Calculations on the (110) surface of Ba4P2O [Cmce] with r2SCAN meta-GGA yield a surface energy σ of 0.55 J/m².

Calculations on Cu2Te3(101) surface [Pmma] with r2SCAN meta-GGA yield a surface energy σ of 0.20 J/m².